DFT results

| Formula | Space group | Case | Functional | Remark | Result |
|---|---|---|---|---|---|
| hexagonal Ga₂Au₂Sb | P6₃/mmc | (0001) surface, 6.4 Å thick layer | DFT-PBEsol | - | workfunction 4.31 eV |
| Sc3RhCu2 | - | (10-10) film, about 8 Å thick ({211} on the underlying cubic axes), with Ag for the outermost Cu | HISS+SOC | - | theoretical VBM–CBM gap 0.00 eV |
| BaSrCu2Ge6 | Amm2 | - | BEEF-vdW | - | average volume per atom 21.6 Å³ per atom |
| hexagonal GaCuU | P6₃/mmc | (101̄0) surface, 15.8 Å thick layer | PBEsol+SOC | - | density of states within about 0.2 eV of the Fermi energy 1.651 states/eV per atom; largest on-site spin moment 2.023 Bohr magnetons; largest absolute orbital contribution to an atom's magnetic moment 1.005 Bohr magnetons |
| trigonal SnCdPbS₃ | P3m1 | point defect Cd_Pb⁰, supercell size: 24 atoms | SOGGA | - | theoretical ε(lowest unoccupied) − ε(highest occupied) 0.068 eV |
| rhombohedral KB₂SbO₆ | R3̄ | point defect Mo_Sb, 1 in every 4 substituted | DFT-HSE06 | - | lattice constant a 4.924 Å; length of lattice vector c 18.17 Å; average bond length at the dopant site (6 nearest neighbors) 1.943 Å; relative change in mean atomic volume 0.163 % |
| SrV2O6 | C2/m | (010) surface, 7.3 Å film | DFT-HSE06 | - | conduction band minimum below the vacuum level 3.17 eV |
| tetragonal AlCu₃Ca₂Ge₄ | P4̄m2 | point defect Va_Ca⁰, 30-atom supercell, referenced to the pure elements | DFT-PBEsol | - | formation energy E_f 3.31 eV |
| SnPbCa₂O₆ | - | (010) film, approximately 12 Å thick, indexed in the ordered unit cell, with Se on the outermost O sites | DFT-PBEsol | - | conduction band minimum below the vacuum level 5.53 eV |
| tetragonal Cd₂OS | I4̄2d | - | DFT-r2SCAN | - | elastic stiffness constant C44 29.36 GPa; Poisson's ratio from the Hill-averaged bulk and shear moduli 0.405; longitudinal wave speed cL in a polycrystal 4.314 km/s; speed of sound (shear waves, polycrystal) 1.726 km/s; elastic-constant Debye temperature TD 212.8 K |
| BiSbSe3 | Pmn21 | sheet, 1 layer | HSE06+D3(BJ) | - | average electron effective mass 0.15 m_e |
| tetragonal Al₅CuCo₄ | P4/mmm | - | DFT-HSE06 | doubtful: it includes the strain energy of another functional's geometry | formation energy per atom -0.40 eV/atom |